compound  system  theory  remark  result
Si on Ga's site with added H near the interface of Al2O3 on GaN(0001)  Al2O3/GaN interface 1, gallium-polar (0001) orientation of the GaN, 3.5 Å into the GaN  TASK  one site in one model; a metastable level in HSE06; the passivant doesn't stay bonded at the defect; the same calculation in HSE06 missed its lab check  E(+1/0) − E_V, with E_V of GaN 0.69 eV
Ga vacancy with added H near the interface of SiO2 on the polar faces of GaN  SiO2/GaN interface 1, gallium-polar (0001) orientation of the GaN, 3.3 Å into the GaN  hybrid DFT (HSE06)  one site in one model; the defect moves or rebonds away from this site; an unsure charge correction; this method missed its lab check  E(+4/0) − E_V, with E_V of GaN 0.45 eV
a Ga dangling bond (backed by three N) with added S near the interface of Si3N4 on the polar faces of GaN  0.6 Å into the GaN from interface 1, the Ga face, (0001), of GaN against Si3N4  TASK  one site in one model; a metastable level in HSE06; a lower structure may be missing; the passivant also bonds to other atoms; the same calculation in HSE06 missed its lab check  E(0/-1) − E_V, with E_V of GaN 1.00 eV